Simulation summary

We ran r2SCAN+rVV10 on 4-atom Mg cluster on clean Si(100), p(2×2) asymmetric-dimer reconstruction (lowest in energy among the flat-lying isomers) and found that its shortest Mg-Mg bond length in the cluster is 2.84 Å, its d_min to surface Si is 2.54 Å, its Hirshfeld-partitioned net spin moment on the supported cluster is 0.0 μ_B and its E_adh (vs. isolated cluster at its as-adsorbed geometry, positive if bound) is 8.37 eV.